HSE06 on r²SCAN geometries gives InAs (F-43m) with a substitutional lead concentration of 1.1×10²¹ cm⁻³ (6.25% of the indium sublattice) (neutral dopants in a periodic supercell, lattice constants fixed at the undoped r2SCAN+rVV10 values, without SOC) (remark: not checked against measurements; unreliable, as the coarse k-mesh may polarize the carriers falsely; its carriers are neither clearly free nor bound) a spin splitting of the valence band edge (minority minus majority) of 0.027 eV and a spin splitting of the conduction band edge (minority minus majority) of 0.099 eV.

HSE06 on r²SCAN geometries gives InGaZnO4 (R3m) with W on 25% of the Ga sites (3.1×10²¹ cm⁻³) (crystal with Ga and Zn in separate layers, periodic array of neutral dopants, at the undoped r2SCAN lattice, site symmetry m, no spin-orbit coupling) (remark: not checked against measurements; another form is close in energy, and other methods may prefer it; unreliable, as the coarse k-mesh may polarize the carriers falsely; dopant states pin the Fermi level, so the carrier count is an estimate) a spin splitting of the valence band edge (minority minus majority) of 0.074 eV and a spin splitting of the conduction band edge (minority minus majority) of 0.718 eV.

HSE06 on r²SCAN+rVV10 geometries predicts that hexagonal MoS$_2$ (2H, P63/mmc) with 6.25% Cl occupancy of the S site (2.3×10²¹ Cl atoms/cm³) (bulk, supercell with neutral dopants, fixed undoped r2SCAN+rVV10 lattice, Wyckoff site symmetry 3m, spin-orbit coupling omitted) (remark: not checked against measurements; another form is close in energy, and other methods may prefer it; unreliable, as the coarse k-mesh may polarize the carriers falsely) has a spin splitting of the valence band edge (minority minus majority) of 0.104 eV.